{"formula": "R-3m Y2C(10-14) on I4/mmm K2MgH4(001)", "xc": "r2SCAN+rVV10 with HSE06 band edges", "remark": "this method failed a lab check: a barrier's change between two metals on one substrate", "n-type SBH [eV]": 1.07, "p-type SBH [eV]": 3.53}
{"formula": "Pm-3m HoTl(110) on Pca21 ZrO2(110)", "xc": "r2SCAN+rVV10", "shortest film–substrate distance [angstrom]": 2.15, "interfacial dipole [eV]": 1.50}
{"formula": "substitutional In on the Si site at the WSi₂(110)/Si(111) interface", "case": "1.95×10¹⁴ cm⁻²", "xc": "r²SCAN", "remark": "an idealized interface; this method failed its lab check", "electron SBH [eV]": 0.45, "hole Schottky barrier height [eV]": 0.33}
{"formula": "MAX-phase Ti₂AlN (101̄0)/orthorhombic platinum digermanide (101) interface", "xc": "r2SCAN+rVV10", "W_sep [J/m2]": 2.12, "shortest film–substrate distance [angstrom]": 2.53, "contact potential [eV]": -0.71}
{"formula": "amorphous Si0.8Sr0.2O1.8 on SiGe", "xc": "r²SCAN", "remark": "a learned potential made the glass; this method failed its lab check", "density ρ of the insulating film [g/cm^3]": 2.600, "insulator ε_∞": 2.250}
{"formula": "monolayer SnO on Ta2Se", "xc": "r2SCAN+rVV10 with HSE06 band edges", "remark": "this method failed a lab check: a barrier's change between two contacts, against spectra", "n-type SBH [eV]": 1.612, "p-type SBH [eV]": 2.376}
{"formula": "orthorhombic nickel germanide (101)/C15 NdMg₂ (110) interface", "xc": "r2SCAN+rVV10", "W_sep [J/m2]": 2.54, "shortest film–substrate distance [angstrom]": 2.47, "contact potential [eV]": 1.36}
{"formula": "crystalline HfTiN₂ electrode on amorphous hafnium oxide, with 7 O/nm² at the interface", "xc": "r²SCAN", "remark": "a learned potential made the glass", "electrode work function (WF) after interface cleavage [eV]": 5.439}
{"formula": "Ta₂Co on top of 4H-SiC (0001)", "xc": "r2SCAN with HSE06 band edges", "remark": "this method failed its lab check", "n-type SBH [eV]": 1.82, "p-type SBH [eV]": 1.32}
{"formula": "niobium monoboride on top of AlGaN₂ (0001)", "xc": "r²SCAN", "interfacial energy σ [J/m2]": 1.30}
{"formula": "amorphous Si0.6Be0.4O1.6 on 4H-SiC", "xc": "r2SCAN with hybrid band edges", "remark": "a learned potential made the glass", "valence band offset (barrier for holes) [eV]": 3.64}
{"formula": "monoclinic strontium dialuminate (100) contacted by cubic nickel monoaluminide (111)", "xc": "r2SCAN+rVV10 with HSE06 band edges", "remark": "this method failed a lab check: a barrier's change between two metals on one substrate", "n-type SBH [eV]": 1.37, "p-type SBH [eV]": 4.22}
{"formula": "tetragonal lead titanate (210)/hexagonal lithium peroxide (101̄0) interface", "xc": "r2SCAN+rVV10", "W_sep [J/m2]": 0.90, "shortest film–substrate distance [angstrom]": 1.82, "interfacial dipole [eV]": 2.31}
{"formula": "film of tantalum (110) on magnesium titanate (101̄4)", "xc": "r2SCAN+rVV10", "remark": "this method failed a lab check: a work of adhesion's change between two substrates", "W_sep [J/m2]": 2.05, "metal–substrate work of adhesion W_a (not exceeding 2σ_metal) [J/m2]": 2.05, "θ_c [degrees]": 106}
{"formula": "Ge/Hg0.125Zn0.875Se on GaAs(110)", "xc": "HSE06 with spin–orbit coupling", "valence band offset ΔE_v (positive if lower in Hg₀.₁₂₅Zn₀.₈₇₅Se) [eV]": 1.249, "theoretical band gap E_g of Ge [eV]": 0.711, "theoretical band gap E_g of Hg₀.₁₂₅Zn₀.₈₇₅Se [eV]": 1.851}
{"formula": "tetragonal AlInP₂ (100) [zincblende (110)]/tetragonal zinc silicon arsenide (110) heterojunction", "xc": "HSE06", "remark": "not checked against measurements", "valence band offset ΔE_v (positive if lower in ZnSiAs₂) [eV]": -0.49, "conduction band offset ΔE_c (positive if lower in ZnSiAs₂) [eV]": 0.00}